DFT results

| Formula | Space group | Case | Functional | Remark | Result |
|---|---|---|---|---|---|
| SnS2 | R-3m | Sn on S's site, site 6c at 0 0 0.36 | r2SCAN+rVV10 with HSE06 band edges | further charges may be stable | zero-phonon transition energy for hole capture by the q = 0 defect 1.74 eV; relaxation energy for hole capture in charge state 0 0.54 eV; ⟨ħω⟩ (h⁺ capture, initial q = 0) 21 meV; classical barrier for nonradiative hole capture in charge state 0 0.68 eV; photoluminescence peak energy for radiative recombination of a valence-band hole with the defect in charge state 0 1.20 eV; free-to-bound emission linewidth at 300 K (hole capture in charge state 0) 0.40 eV |
| calcium thiocyanate (Ca(SCN)2) | #15 | Ca-site Li (LiCa) | r2SCAN with HSE06 band edges | further charges may be stable | number of unpaired electrons per defect of charge 0 1; number of unpaired electrons per defect of charge -1 0.00 |
| indium monophosphide (InP) | - | In-site B (BIn) | HSE06 | shallow levels aren't counted | equilibrium charge state over the whole gap 0 e |
| Al7BN8 | Cm | Ta on Al's site, site 4b at 0.34 0.24 0.17 | r2SCAN with HSE06 band edges | - | number of unpaired electrons per defect of charge +2 0.00; number of unpaired electrons per defect of charge +1 1; number of unpaired electrons per defect of charge 0 0.00; number of unpaired electrons per defect of charge -1 1 |
| CuAl0.875In0.125S2 | #122 | randomly substituted solid solution | HSE06 | - | bandgap to the lowest conduction state at the zone-edge wave vector (0, 0, 1) 3.23 eV |
| 2H-barium manganese trioxide | #194 | (10-10) face, top layer Ba, then O, from the bulk band edges | r2SCAN+U | - | ionization energy 4.47 eV |
| OsTe2 | Pnnm | Br on Te's site | r2SCAN with HSE06 band edges | - | (0/1+) donor level above the valence band 0.66 eV; (0/1+) donor level below the conduction band 0.46 eV; (1-/0) acceptor level above the valence band 0.96 eV; (1-/0) acceptor level below the conduction band 0.16 eV |
| MgZr2Ti | #123 | (001) face, top layer Zr, then Ti | r²SCAN | - | workfunction 3.92 eV |
| InSiTe | #166 | Te-site Br (BrTe) | DD-RSH-CAM | - | (0/1+) donor level above the valence band 0.90 eV; (0/1+) donor level below the conduction band 0.02 eV |
| magnesium monoxide (MgO) | - | Li-Li pair (LiMg–LiMg) | HSE06 | - | binding energy of the complex for Li_Mg^0 + Li_Mg^0 ⇌ (Li_Mg–Li_Mg)^0 (energy cost of separating the pair) 0.39 eV; binding energy of the complex for Li_Mg^1- + Li_Mg^0 ⇌ (Li_Mg–Li_Mg)^1- (energy cost of separating the pair) 0.17 eV; binding energy of the complex for Li_Mg^1- + Li_Mg^1- ⇌ (Li_Mg–Li_Mg)^2- (energy cost of separating the pair) -0.48 eV |
| Mg2Al4Si5O18 | #66 | Al-site Be (BeAl), Wyckoff position 8k (0.25, 0.25, 0.25) | r2SCAN with HSE06 band edges | further charges may be stable | FWHM at 300 K of the luminescence from electron capture by a centre of charge 0 0.88 eV |
| Al2GeTe | #122 | (001) face, top layer half a plane of Al, then GeTe | r2SCAN+rVV10 | - | surface energy σ 1.02 J m-2 |